Computed values

At the r2SCAN level, ordered Cd₀.₅Zn₀.₂₅Hg₀.₂₅Se (Pc) (remark: doubtful: it includes the strain energy of another functional's geometry) shows an E_mix (ref. CdHgSe₂ and CdZnSe₂, both Pmn21) of 4.973 meV/atom.